ωB97M-V/SMD//B3LYP-D4 predicts that OH⁻-induced splitting of Si(OSiH3)(OH)2-OSiH3 (SiO2 model cluster) at its Si–O bond under aqueous conditions (microsolvated with 1 extra H2O, 1 mol·L⁻¹ etchant, associative (via adduct)) (remark: this method missed its lab check; with so few waters the separated reactants lie too high, so the etchant seems too reactive) has an electronic energy of the reactant complex relative to the isolated reactants of -92.1 kJ/mol, an electronic energy ΔE of transition state 1 (hydrogen transfer and Si–O bond formation) referenced to the free reactants of -45.2 kJ/mol, an electronic energy of the adduct intermediate relative to the separated reactants of -95.0 kJ/mol, a ΔE_elec of the Si–O bond-breaking transition state TS2 vs. separated reactants of -67.0 kJ/mol and a ΔE_elec of the product complex vs. separated reactants of -92.2 kJ/mol.
rev-vdW-DF2 gives an adlayer of atomic C on Al/Cu-terminated θ-CuAl2(101) (1.41 nm² cell) (remark: the surface itself rearranges) a work function at an adsorbate density of 0.7 nm⁻² of 4.56 eV and a layer-averaged Bader charge of the adsorbates at a surface density of 0.7 nm⁻² of -2.64 e.
r2SCAN ΔSCF on r2SCAN+rVV10 geometries gives a Si atom (in Cl2Si; bonded to 2 Cl, and to 2 Pt of the surface) of reacted SiH2Cl2 (split into Cl2Si (on Pt) and 2 × H (on Pt)) on adsorbate-free Pt (111) facet (coverage 0.94 × 10¹⁴ cm⁻²) (remark: not checked against measurements; other products may be lower) a work-function-corrected Si 2p3/2 BE shift (adsorbate-free surface Φ added) relative to Si coordinated by 2 H and 2 Cl in gas-phase SiH2Cl2 of -2.26 eV, a Si 2p3/2 initial-state CLS (vs. Si bonded to 2 H and 2 Cl in gas-phase SiH2Cl2, adsorbate-free surface work function added) of 1.03 eV and a final-state (screening) part of the Si 2p3/2 shift (relative to Si bonded to 2 H and 2 Cl in gaseous SiH2Cl2, after adding the adsorbate-free surface's work function) of -3.29 eV.
ωB97M-V//ωB97X-D3(BJ) predicts that the reaction of MoCl5 with HBr to form MoBrCl4 and HCl in the gas phase (remark: this method missed its lab check on activation energies) has an activation enthalpy ΔH‡ at 298 K for the doublet pathway from isolated reactants of 20.4 kJ/mol.
r2SCAN+rVV10//rev-vdW-DF2 predicts that the reaction SiHCl3* → SiHCl2* + Cl* on Si-terminated PtSi(011) (axes b < a < c) precovered with 3.8 PF3 per nm² (simulation cell of 1.58 nm² in the surface plane) (remark: the same calculation in rev-vdW-DF2 missed its lab check on clean surfaces' barriers; the layer has a lower arrangement that the search missed; the barrier may be too high, as the path starts above the reactants' lowest state; the layer rearranges into a higher form than its reference, and a lower one may exist; the saddle is mainly another motion than the bond's breaking) has an Ea from the adsorbed reactant of 0.68 eV and a transition-state energy relative to the gas-phase reactant of 0.21 eV.
r²SCAN gives cubic GaN in F-43m ((111)[1-10] shear loading, all other σij = 0) an interatomic distance of the most elongated Ga-N neighbor pair at 0% applied shear strain of 1.950 Å, an interatomic distance of the most elongated Ga-N neighbor pair at 1.4% applied shear strain of 1.951 Å, an interatomic distance of the most elongated Ga-N neighbor pair at 3.5% applied shear strain of 1.951 Å, an interatomic distance of the most elongated Ga-N neighbor pair at 7% applied shear strain of 1.954 Å, an interatomic distance of the most elongated Ga-N neighbor pair at 10.5% applied shear strain of 1.957 Å and an interatomic distance of the most elongated Ga-N neighbor pair at 14% applied shear strain of 1.962 Å.
HSE06-D3(BJ)//r2SCAN+rVV10 with a ωB97M-V cluster correction predicts that the etch step (*N)2(*NH)HfF + HF(g) + H2O(g) → (*N)2HfF2···*NH2 + H2O(g) (HF adding across the Hf-N back bond (to *NH), with H2O as the proton's relay; Hf in place of the reacting Si atom; the site also has a dative bond to *NH) on β-Si3N4(0001) with surface group densities of 6.0 nm⁻² for NH2 and 6.0 nm⁻² for NH (periodic slab with a lateral area of 1.50 nm²) (remark: not checked against measurements) has a co-adsorption energy of the two reactant molecules (negative if bound) of -1.46 eV.
HSE06 gives a gold-on-germanium substitution in cristobalite-like GeSe2 in I-42d a shortest Au–Se bond length, q = +2 of 2.44 Å, an off-center distance of the Au dopant, charge state +2 of 1.80 Å, a shortest Au–Se bond length, q = +1 of 2.38 Å, an off-center distance of the Au dopant, charge state +1 of 0.50 Å, a shortest Au–Se bond length, q = -1 of 2.49 Å and an off-center distance of the Au dopant, charge state -1 of 0.03 Å.
PBEsol on r2SCAN geometries gives the recoil ejection of HfF from the surface of reconstructed bare m-HfO2 (001), with O swapped for 2 F at 0.9 nm⁻² (whole HfF group kicked away from the surface along its normal, ligands shared with neighbours included, 5 Hf-O and 1 F-Hf surface bonds, Hf 1.20 Å below the topmost atom, 1.06 nm² slab cell at 0 K) (remark: not checked against measurements) a frozen-geometry removal energy E_rem of neutral HfF of 22.39 eV.
LAK on r2SCAN geometries predicts that an O atom (bonded to 2 In and 1 Ga; 3.09 Å from the defect) at interstitial H (charge -1; as H on metal; nearest metals In at 1.8 Å, In at 2.0 Å, In at 3.0 Å, In at 3.4 Å and Ga at 3.5 Å) in amorphous In-Ga-O with In:Ga = 2:1 (remark: such values missed their lab check; a learned potential made the glass; usually not the lowest form at this charge; includes a lasting rearrangement of the glass) has a ¹⁷O QCC (C_Q) of 4.95 MHz.
rev-vdW-DF2 predicts that the reaction SiH3Cl* → SiH2Cl* + H* on Co/Si-terminated CoSi(100) precovered with 0.6 iPr-dad per nm² (1.56 nm² cell, iPr-dad: 1,4-diisopropyl-1,4-diazabutadiene) (remark: this method missed its lab check on clean surfaces' barriers; the clean surface's value is doubtful; the clean surface's cell may differ in width) has a transition-state destabilization relative to the clean surface, both energies referenced to the gas (positive = less stable) of -0.19 eV.
DD-PBE0 on HSE06 geometries predicts that a molybdenum-on-indium substitution in c-In2O3 (charge +2, spin 1/2, on the In site with 6 O at a mean 2.19 Å, about C2 symmetry, nucleus: In with 6 O at 2.11 to 2.29 Å, 3.39 Å from the atom with the most spin, mean of 2 alike) (remark: the isotropic part lacks core polarization) has an indium-115 isotropic HFC constant of 204 MHz and an anisotropic ¹¹⁵In hyperfine interaction constant b (A∥ = a + 2b) of 5.25 MHz.
DD-PBE0 on HSE06 geometries gives a carbon–gallium defect pair (C_O–Ga_Al) in α-Al2O3 in R-3c (charge -1, spin 1/2, about C1 symmetry, nucleus: O with 4 Al at 1.86 to 1.94 Å, 2.87 Å from the atom with the most spin) an a_iso(¹⁷O) of -9.28 MHz, an A_dip(¹⁷O) (A∥ = A_iso + 2A_dip) of -2.46 MHz, a ¹⁷O quadrupole coupling constant of 2.24 MHz and a ∫(ρ↑ − ρ↓) dV over the atom's Voronoi cell of 0.015 electrons.
r2SCAN+rVV10 predicts that a surface Si atom (bonded to F and 2 Si, and to O of the adsorbate; 1.4 Å below the adsorbate-free surface's top heavy atom) beside reacted CO2 (inserted into a surface Si-Si bond) on Si(100)-(2×1) with two F atoms per dimer, one at each end (coverage 0.85 × 10¹⁴ cm⁻²) (remark: other products may be lower) has a Si-F bond distance of 1.60 Å, a silicon–silicon bond length of 2.35 Å and a Si(surface)-O(adsorbate) bond distance of 1.65 Å.
rev-vdW-DF2 on r2SCAN+rVV10 geometries predicts that the reaction P=O + H2 → P(H)-OH of one molecule with one P=O bond in borophosphosilicate glass with three B and two P to 14 Si (modelled as Si28B6P4O75) (at one 1.45 Å bond picked as typical, with the attacked P bonded to O at 1.45, O at 1.56, O at 1.56 and O at 1.58 Å, and the double bond's O to 1 P) (remark: barely checked against measurements; the glass is a bond-switching model; probably about 0.2 eV too low, to judge by coupled cluster on molecules) has a transition-state energy relative to the gas-phase molecule and pristine glass of 2.13 eV and a barrier height from the molecule's lowest-energy configuration adjacent to the bond of 1.78 eV.
RPBE predicts that a 4-atom Re cluster on Mo(110) (lowest form found, unreacted with the surface) (remark: the same calculation in r2SCAN+rVV10 missed its lab check) has an average adatom–adatom binding energy per atom of the cluster, isolated-adatom reference (positive = attractive) of 0.25 eV, a reaction energy for cluster(N) → cluster(N−1) + isolated adatom, all adsorbed of 0.56 eV, a formation energy per atom with respect to bulk metal of 0.92 eV, a cluster binding energy per atom with respect to atoms in vacuum (> 0 if bound) of 6.12 eV and an energy to split into supported clusters of 2 and 2 atoms of 0.91 eV.
HISS predicts that a technetium-on-zirconium substitution in monoclinic ZrO2 in P21/c (total magnetization (μB): 2 for q = +1, 3 for q = 0) has a ΔQ (+1/0) of 3.57 amu^½ Å and a largest atom displacement on changing charge state, +1/0 of 0.42 Å.
optB86b-vdW gives a bilayer of WSSe (Se-W-S from the bottom) on WSSe (S-W-Se from the bottom) sliding from AbA BcB to AbA CaC stacking (under 2 GPa of vertical compressive stress, atomic planes lettered upward, capitals mark anions) (remark: not checked against measurements) a lattice constant (fixed at the monolayer value) of 3.232 Å, a change in the electrostatic potential step (top vacuum minus bottom vacuum) of 118.9 mV, a switchable P_2D (half the absolute change in vertical dipole per area) of 0.526 pC/m, a monolayer 2D elastic constant C11 of 138.3 N/m and a monolayer 2D elastic constant C12 of 26.7 N/m.
HSE06 on r2SCAN geometries gives a Ga atom (with a share of the trapped electrons; neighbours O at 1.85, 1.89 and 1.97 Å; nearest metal Ga at 2.44 Å; 5.19 Å from the defect) at interstitial H (charge -1; as a hydroxyl; nearest metals Ga at 2.4 Å, Ga at 2.5 Å, Ga at 2.6 Å, Ga at 2.6 Å and Ga at 2.9 Å) in Ga2O3 in the amorphous state (remark: such values missed their lab check; a learned potential made the glass; metals trap two of the electrons; includes a lasting rearrangement of the glass) a C_Q(⁷¹Ga) of 28.2 MHz and a η (EFG) of 0.85.
ωB97X-D3(BJ) gives the pre-reactive complex for the oxidative addition reaction RuCl2(CO)2 + CH3CH2I → Ru(C2H5)Cl2I(CO)2 in the gas phase (singlet state) an entropy change from the isolated reactants at 298 K and 1 bar of -168.6 J/(mol K) and a Hirshfeld group charge Q of the atoms originating from the first reactant of -0.26 e.
RPBE ΔSCF on r2SCAN+rVV10 geometries gives an F atom (bonded to N; one of 3 alike) of intact adsorbed NF3 on adsorbate-free W (110) facet (coverage 0.88 × 10¹⁴ cm⁻²) (remark: its lab check passed, but had no case like this; at best metastable, as a reacted form is lower) a F 1s core-level binding energy relative to EF (calibrated against one experimental peak) of 685.90 eV.
r2SCAN ΔSCF on r2SCAN+rVV10 geometries gives a surface Ti atom (bonded to 4 O, and to O of the adsorbate; 1.5 Å below the adsorbate-free surface's top heavy atom) beside reacted MeCHO (turned into C2H5O2 (with OH from the slab, on Ti)) on hydroxylated anatase TiO2(001) at a terminal OH coverage of 4.7 nm⁻² (coverage 0.78 × 10¹⁴ cm⁻²) (remark: the real surface's full reconstruction is left out; its calibration, in a metal, may not carry over; other products may be lower; less sure for a transition metal in a compound) an EB(Ti 2p3/2) (adsorbate-free surface E_vac = 0, calibrated to one experimental line) of 463.10 eV.
r²SCAN gives a sulfur–titanium defect pair (S_C–Ti_Si) in 4H-SiC (4H phase, charge state +2, on the C site coordinated by 4 Si at 1.89 Å and the Si site coordinated by 4 C at 1.88 to 1.89 Å) a ⟨q_Bader⟩ over 3 C atoms at 2.3 Å from the defect centre of -2.46 e, a ⟨q_Bader⟩ over 3 Si atoms at 2.9 Å from the defect centre of 2.71 e, a ⟨q_Bader⟩ over 4 C atoms at 3.4 Å from the defect centre of -2.73 e, a Bader atomic charge at a single C site (distance to defect centre: 3.5 Å) of -2.62 e, a ⟨q_Bader⟩ over 3 Si atoms at 3.6 Å from the defect centre of 2.70 e and a ⟨q_Bader⟩ over 3 C atoms at 4.3 Å from the defect centre of -2.72 e.
PBEsol ΔSCF on r2SCAN+rVV10 geometries predicts that a Cl atom (bonded to Si, and to Ru of the surface; one of 2 alike) of intact adsorbed SiMe2Cl2 on bare Ru(0001) (coverage 0.99 per nm²) (remark: not checked against measurements; at best metastable, as a reacted form is lower) has a core-level Cl 2p3/2 binding-energy shift (relative to Cl bonded to Si in gaseous SiMe2Cl2, after adding the adsorbate-free surface's work function) of -0.44 eV.